Simulation summary

Q: What does GGA-PBE give for trigonal In3SbPAs (P3m1, trigonal) (remark: doubtful: the cell and its end members may not have kept one structure)?
A: The ΔE_mix vs. P3m1 In3P2As and P3m1 In3Sb2As is 25.59 meV atom⁻¹.